Simulation summary

| Crystal | Space group | Case | Theory | Remark | Result |
|---|---|---|---|---|---|
| VMo$_{2}$ | C2/m | - | HSE06 hybrid DFT | without LO-TO splitting | highest zone-center phonon 300 cm-1 |
| KLi$_{2}$Sb | R3m | - | SCAN | - | electron effective mass 0.23 m_e |
| As$_{2}$OSe$_{2}$ | C2/m | - | HSE06+D3(BJ) | - | hole mass (harmonic mean over directions) 0.485 m_e; highest zone-centre vibration of the computed cell 678.2 cm⁻¹ |
| Mg3Pb4S7 | R-3m | +0.75% uniaxial strain along [0001] | r2SCAN meta-GGA | - | calculated band gap 0.2 eV |
| LaCo$_{2}$In$_{2}$B | P4/mmm | - | HSE06 hybrid DFT | - | calculated band gap 0.0 eV |
| Y2Pt6B | Fm-3m | - | optB86b-vdW | doubtful: it includes the strain energy of another functional's geometry | formation energy -1.0 eV/atom |
| TaNb5In2 | I4/mmm | - | HSE06 hybrid DFT | - | density of states within about 0.2 eV of the Fermi level 0.436 states/eV per atom |
| NbMoCN | R3m | pressurized to 5 GPa | DFT (PBEsol) | - | volume 10 Å³/atom |